Computed values

At the DFT (PBE) level, Li4Cl3Br in P4/mmm (remark: doubtful: it includes the strain energy of another functional's geometry) shows an E_f of -1.54 eV atom⁻¹.
According to GW (G0W0@PBE), Al2AsSb in Pmn21 (ε_[010] = -1.5%, uniaxial) has a computed energy gap of 1.33 eV.
According to DFT (PBE), ZnMgO2 in P3m1 (uniaxial ε_[0001] = +3.6%, ε_⊥ = 0) has an energy difference ΔE with respect to the unstrained lattice of 8.171 meV atom⁻¹ and a tension-positive uniaxial stress of 6.267 GPa.
At the DFT (r2SCAN) level, GaAlN2 in R-3m (remark: without LO-TO splitting) shows a highest-frequency Γ mode without LO–TO splitting of 715 1/cm.